Calculated properties

When O-site S (SO) in rhombohedral perovskite potassium niobium oxide (1 out of 21) is calculated with PBE0, the calculated largest gap near EF is 3.622 eV and the calculated E_gap (HOMO-LUMO) is 3.622 eV.
Measurements on undoped As2Te3 (C2/m) find a band gap of 1.0 eV (298 K). We ran HSE06+D3(BJ) on As-site S (SAs) in beta-arsenic tritelluride (1 out of 14) and found that its calculated largest gap near EF is 0.645 eV and its calculated E_gap (HOMO-LUMO) is 0.000 eV.